Calculated properties

Compound, Space group, Theory, Result
Au5HfMg4, P4/mmm, r2SCAN meta-GGA, Hf 5d partial density of states at the Fermi level per eV per Hf atom 1.00; Au 5d partial density of states at the Fermi level per eV per Au atom 0.063
Rh4ThB4, P42/nmc, r2SCAN meta-GGA, Th 6d partial density of states at the Fermi level per eV per Th atom 0.37; Th 5f partial density of states at the Fermi level per eV per Th atom 0.12; Rh 4d partial density of states at the Fermi level per eV per Rh atom 0.40; B 2p partial density of states at the Fermi level per eV per B atom 0.20